LDA gives WCo2Al (Fm-3m) a formation energy of -0.22 eV per atom.

GGA-PBEsol predicts that Cs2AgCoCl6 (P-3m1) has a volume of 27.8 Å³ per atom.